First-principles data

| Formula | Symmetry | Case | Functional | Result |
|---|---|---|---|---|
| frankdicksonite (barium fluoride) | - | +3% uniaxial strain along [110] | LDA | strain energy 3.541 meV per atom; tension-positive uniaxial stress 2.233 GPa |
| 2H graphite (carbon) | - | -0.5% biaxial strain in the (0001) plane | LDA | strain energy 1.694 meV per atom; mean in-plane normal stress in the tension-positive convention -6.816 GPa |
| AlBN₂ | P3m1, no. 156 | +2.4% biaxial strain in the (10-10) plane, other dimensions held | PBEsol | strain energy 18.02 meV per atom; mean in-plane normal stress in the tension-positive convention 14.02 GPa |
| alpha-tin | - | +2% uniaxial strain along [111] | PET-OMat-S (machine-learned potential) | strain energy 2.519 meV per atom; tension-positive uniaxial stress 1.137 GPa |
| rock-salt TiN | Fm-3m | +2% uniaxial strain along [111] | GFN1-xTB (tight binding) | strain energy 3.280 meV per atom; tension-positive uniaxial stress 5.233 GPa |
| β-cristobalite silica | I4̄2d, no. 122 | -1% uniaxial strain along [001] | non-SCC DFTB (tight binding) | strain energy 0.374 meV per atom; tension-positive uniaxial stress -0.836 GPa |
| rock-salt calcium sulfide | Fm3̄m, no. 225 | +0.8% biaxial strain in the (001) plane | MACE-MPA-0 (machine-learned potential) | strain energy 1.242 meV per atom; mean in-plane normal stress in the tension-positive convention 1.039 GPa |
| Ti2AlC MAX phase | P63/mmc | -0.75% biaxial strain in the (0001) plane | SevenNet-l3i5 (machine-learned potential) | strain energy 1.529 meV per atom; mean in-plane normal stress in the tension-positive convention -2.349 GPa |
| half-Heusler AlLiSi | - | -2% biaxial strain in the (110) plane | PBEsol+D3(BJ) | strain energy 7.463 meV per atom; mean in-plane normal stress in the tension-positive convention -3.699 GPa |
| α-magnesium hydride | P4₂/mnm, no. 136 | +1% uniaxial strain along [110] | AM05 | strain energy 0.313 meV per atom; tension-positive uniaxial stress 0.971 GPa |
| c-boron arsenide | - | +0.75% biaxial strain in the (001) plane | PET-OMAD-S (machine-learned potential) | strain energy 1.224 meV per atom; mean in-plane normal stress in the tension-positive convention 1.932 GPa |
| ordered In₀.₅Al₀.₅N | P3m1, no. 156 | +1.6% biaxial strain in the (0001) plane, other dimensions held | PBEsol | strain energy 7.292 meV per atom; mean in-plane normal stress in the tension-positive convention 5.555 GPa |
| zinc oxide | - | +2% uniaxial strain along [0001] | PBEsol | strain energy 2.041 meV per atom; tension-positive uniaxial stress 2.987 GPa |
| zinc-blende ZnS | F4̄3m, no. 216 | +4.5% shear strain between [001] and [110] | PET-OMAD-S (machine-learned potential) | strain energy 5.741 meV per atom; τ 2.140 GPa |
| ordered Ge₀.₅Si₀.₅C | P4̄m2, no. 115 | -1% uniaxial strain along [001] | PET-MAD-S 1.6 (machine-learned potential) | strain energy 0.938 meV per atom; tension-positive uniaxial stress -2.735 GPa |
| beta-strontium cyanamide | R3̄m, no. 166 | +1.6% biaxial strain in the (0001) plane, other dimensions held | PET-OMAD-S (machine-learned potential) | strain energy 2.977 meV per atom; mean in-plane normal stress in the tension-positive convention 1.712 GPa |